Computed values

Y2TeS [R-3m] by MS0 → average volume per atom 25 Å3/atom
BaSr4 [R-3m] by r²SCAN → average volume per atom 57 Å3/atom
tetragonal CaNi2Zn2 [I4/mmm, no. 139] by r²SCAN → average volume per atom 16 Å3/atom
tetragonal xenon(II) fluoride (XeF2) [I4/mmm, no. 139], pressurized to 4 GPa by r²SCAN+D3(BJ) → average volume per atom 18 Å3/atom